First-principles data

crystal; space group; method; result
trigonal C₃Sb₅As; P3̄, no. 147; r2SCAN+rVV10; enthalpy of formation 0.01 eV per atom
monoclinic HfWO₄(010) surface; P2₁/c, no. 14; DFT-r2SCAN; surface formation energy 1.66 J/m2